First-principles data

With r2SCAN, we obtain for RaBeO2 [#64] a density of 7.93 g cm⁻³ and an E_coh of 5.53 eV/atom.

With PBE, for the best-conducting or the mean polarisation, we obtain for YTe7 [#221] (wavelength: 532, thickness: 10) a lowest plasmon energy for the most conductive or the average polarisation of 5.76 eV.

Calculations on LiScSe2 [Pmmn] with r2SCAN (remark: without LO-TO splitting) yield a highest-frequency Γ mode without LO–TO splitting of 286 cm^-1.

With r2SCAN+U, we obtain for Li3MoF5 [#8] a net magnetic moment μ of 0.00 μB/atom.

With r2SCAN, we obtain for MgTi2NH [R3m] an atomic volume of 11.6 Å^3/atom.

With the Bethe-Salpeter equation (on r2SCAN's bands), we obtain for WOSCl6 [#1] a Bethe-Salpeter binding energy E_b of the first singlet exciton of 0.512 eV, an energy offset ΔE of the lowest optically bright exciton from the lowest singlet state of 0.000 meV, a total oscillator strength per unit volume of the lowest-energy bright exciton of 0.17 per nm³, an oscillator strength f of the lowest-energy bright exciton, maximized over light polarization of 0.5 per nm³ and an E(S_1) − E(T_1) of 206.0 meV.

Calculations on ordered Cs1.5Rb0.5O [#166] with r2SCAN yield an atomic volume of 33.4 Å^3/atom.

With r2SCAN+rVV10, we obtain for defect chalcopyrite CdGa2Se4 [#82] a calculated Kane energy at the minimum direct band gap of 7.80 eV and a calculated optical absorption edge minus bandgap of 0.06 eV.

With r2SCAN+rVV10, we obtain for NaTlO [#166] an enthalpy of formation of -1.04 eV/atom.

Calculations on CsNO3 [#59] with r2SCAN+rVV10 yield an orientation-averaged dn/dp of 22.16 10⁻³ per GPa, a max. stress optical coefficient (SOC) of 11.6 per TPa, a maximum acousto-optical figure of merit n⁶p²/(ρv³) for longitudinal sound waves of 17.42 10⁻¹⁵ s³/kg and a largest Brillouin scattering figure of merit n⁷p²/ρv of 223.6 10⁻⁹ m² s/kg.

Calculations on Li3TlTiSe4 [#160] with r2SCAN yield an enthalpy of formation of -1.22 eV/atom.

Calculations on SnBrF [Pnma] with r2SCAN+rVV10 yield a net magnetic moment μ of 0.00 μB/atom.